{"formula": "Al8Ge", "sg": "I4/mmm", "xc": "r2SCAN", "absorption of a small sphere in water (400 to 700 nm) [μm²/μm³]": 2.6, "absorption of a small sphere in water (700 to 1350 nm) [μm²/μm³]": 0.92}
{"formula": "Ni8SiB2", "sg": "C2/m", "xc": "r2SCAN", "absorption of a small sphere in water (400 to 700 nm) [μm²/μm³]": 21, "absorption of a small sphere in water (700 to 1350 nm) [μm²/μm³]": 4.5}
{"formula": "LaMg2Sn2", "sg": "I4/mmm, tetragonal", "xc": "r2SCAN", "absorption of a small sphere in water (400 to 700 nm) [μm²/μm³]": 15, "absorption of a small sphere in water (700 to 1350 nm) [μm²/μm³]": 5.2}
{"formula": "HfPS", "sg": "Immm, orthorhombic", "xc": "r2SCAN", "absorption of a small sphere in water (400 to 700 nm) [μm²/μm³]": 4.9, "absorption of a small sphere in water (700 to 1350 nm) [μm²/μm³]": 6.4}
{"formula": "Sr2PdAl3", "sg": "R-3m, rhombohedral", "xc": "r2SCAN", "absorption of a small sphere in water (400 to 700 nm) [μm²/μm³]": 28, "absorption of a small sphere in water (700 to 1350 nm) [μm²/μm³]": 4.8}
{"formula": "Ni7GeSb2P2", "sg": "I4/mmm, tetragonal", "xc": "r2SCAN", "absorption of a small sphere in water (400 to 700 nm) [μm²/μm³]": 17, "absorption of a small sphere in water (700 to 1350 nm) [μm²/μm³]": 3.2}
{"formula": "La2Rh2Sn", "sg": "C2/c", "xc": "r2SCAN", "absorption of a small sphere in water (400 to 700 nm) [μm²/μm³]": 13, "absorption of a small sphere in water (700 to 1350 nm) [μm²/μm³]": 5.1}
{"formula": "VRuRhGa", "sg": "P4mm, tetragonal", "xc": "r2SCAN", "absorption of a small sphere in water (400 to 700 nm) [μm²/μm³]": 7.7, "absorption of a small sphere in water (700 to 1350 nm) [μm²/μm³]": 3.7}
{"formula": "Sc3Cu4Si2", "sg": "P-62m, hexagonal", "xc": "r2SCAN", "absorption of a small sphere in water (400 to 700 nm) [μm²/μm³]": 17, "absorption of a small sphere in water (700 to 1350 nm) [μm²/μm³]": 6.1}
{"formula": "ScPd6Pb", "sg": "P4/mmm, tetragonal", "xc": "r2SCAN", "absorption of a small sphere in water (400 to 700 nm) [μm²/μm³]": 11, "absorption of a small sphere in water (700 to 1350 nm) [μm²/μm³]": 3.5}
{"formula": "Hf2In", "sg": "P63/mmc, hexagonal", "xc": "r2SCAN", "absorption of a small sphere in water (400 to 700 nm) [μm²/μm³]": 13, "absorption of a small sphere in water (700 to 1350 nm) [μm²/μm³]": 5.4}
{"formula": "Ba2Ag3ZnBi4", "sg": "P-4m2, tetragonal", "xc": "r2SCAN+rVV10", "absorption of a small sphere in water (400 to 700 nm) [μm²/μm³]": 14, "absorption of a small sphere in water (700 to 1350 nm) [μm²/μm³]": 7.3}
{"formula": "In6Sn5", "sg": "C2/m, monoclinic", "xc": "r2SCAN", "absorption of a small sphere in water (400 to 700 nm) [μm²/μm³]": 6.2, "absorption of a small sphere in water (700 to 1350 nm) [μm²/μm³]": 1.6}
{"formula": "Sn3Sb8", "sg": "R-3m, rhombohedral", "xc": "r2SCAN+rVV10", "absorption of a small sphere in water (400 to 700 nm) [μm²/μm³]": 5.9, "absorption of a small sphere in water (700 to 1350 nm) [μm²/μm³]": 1.4}
{"formula": "ZrCrCo4", "sg": "F-43m", "xc": "r2SCAN", "absorption of a small sphere in water (400 to 700 nm) [μm²/μm³]": 12, "absorption of a small sphere in water (700 to 1350 nm) [μm²/μm³]": 3.7}
{"formula": "Dy3Tl5", "sg": "Cmcm", "xc": "r2SCAN", "absorption of a small sphere in water (400 to 700 nm) [μm²/μm³]": 15, "absorption of a small sphere in water (700 to 1350 nm) [μm²/μm³]": 4.2}
{"formula": "La2Zn3Ga", "sg": "Fmmm, orthorhombic", "xc": "r2SCAN", "absorption of a small sphere in water (400 to 700 nm) [μm²/μm³]": 24, "absorption of a small sphere in water (700 to 1350 nm) [μm²/μm³]": 6.1}
{"formula": "Ba2AgAu4Ge3", "sg": "P-4m2, tetragonal", "xc": "r2SCAN", "absorption of a small sphere in water (400 to 700 nm) [μm²/μm³]": 21, "absorption of a small sphere in water (700 to 1350 nm) [μm²/μm³]": 7.5}
{"formula": "Ir2SnP", "sg": "P21/c", "xc": "r2SCAN", "absorption of a small sphere in water (400 to 700 nm) [μm²/μm³]": 10, "absorption of a small sphere in water (700 to 1350 nm) [μm²/μm³]": 3.0}
{"formula": "LaPd4CuGa2", "sg": "R-3m, rhombohedral", "xc": "r2SCAN", "absorption of a small sphere in water (400 to 700 nm) [μm²/μm³]": 24, "absorption of a small sphere in water (700 to 1350 nm) [μm²/μm³]": 3.8}
{"formula": "ZrIr6Ga5", "sg": "Cmmm, orthorhombic", "xc": "r2SCAN", "absorption of a small sphere in water (400 to 700 nm) [μm²/μm³]": 12, "absorption of a small sphere in water (700 to 1350 nm) [μm²/μm³]": 5.6}
{"formula": "Nb3In", "sg": "P4/mmm, tetragonal", "xc": "r2SCAN", "absorption of a small sphere in water (400 to 700 nm) [μm²/μm³]": 11, "absorption of a small sphere in water (700 to 1350 nm) [μm²/μm³]": 3.5}
{"formula": "ScNi4Sn", "sg": "F-43m, cubic", "xc": "r2SCAN", "absorption of a small sphere in water (400 to 700 nm) [μm²/μm³]": 13, "absorption of a small sphere in water (700 to 1350 nm) [μm²/μm³]": 5.9}
{"formula": "Ba2Pd6BiTe", "sg": "C2/m, monoclinic", "xc": "r2SCAN+rVV10", "absorption of a small sphere in water (400 to 700 nm) [μm²/μm³]": 20, "absorption of a small sphere in water (700 to 1350 nm) [μm²/μm³]": 6.1}
{"formula": "Zr3GeP", "sg": "Cmcm", "xc": "r2SCAN", "absorption of a small sphere in water (400 to 700 nm) [μm²/μm³]": 15, "absorption of a small sphere in water (700 to 1350 nm) [μm²/μm³]": 5.2}
{"formula": "Nb6CrRh", "sg": "I4/mmm", "xc": "r2SCAN", "absorption of a small sphere in water (400 to 700 nm) [μm²/μm³]": 11, "absorption of a small sphere in water (700 to 1350 nm) [μm²/μm³]": 2.9}
{"formula": "YScZr2", "sg": "Amm2", "xc": "r2SCAN", "absorption of a small sphere in water (400 to 700 nm) [μm²/μm³]": 13, "absorption of a small sphere in water (700 to 1350 nm) [μm²/μm³]": 4.2}
{"formula": "Ba2Ni4Ga3Si", "sg": "P-4m2", "xc": "r2SCAN", "absorption of a small sphere in water (400 to 700 nm) [μm²/μm³]": 27, "absorption of a small sphere in water (700 to 1350 nm) [μm²/μm³]": 6.2}
{"formula": "MnFe6Ga", "sg": "P-6m2, hexagonal", "xc": "r2SCAN", "absorption of a small sphere in water (400 to 700 nm) [μm²/μm³]": 12, "absorption of a small sphere in water (700 to 1350 nm) [μm²/μm³]": 4.3}
{"formula": "BaIrCuAl5", "sg": "Imm2, orthorhombic", "xc": "r2SCAN", "absorption of a small sphere in water (400 to 700 nm) [μm²/μm³]": 18, "absorption of a small sphere in water (700 to 1350 nm) [μm²/μm³]": 4.8}
{"formula": "HfAg2Zn9", "sg": "R-3m", "xc": "r2SCAN", "absorption of a small sphere in water (400 to 700 nm) [μm²/μm³]": 9.9, "absorption of a small sphere in water (700 to 1350 nm) [μm²/μm³]": 4.2}
{"formula": "ErPd2Ge", "sg": "Pnma, orthorhombic", "xc": "r2SCAN", "absorption of a small sphere in water (400 to 700 nm) [μm²/μm³]": 16, "absorption of a small sphere in water (700 to 1350 nm) [μm²/μm³]": 4.8}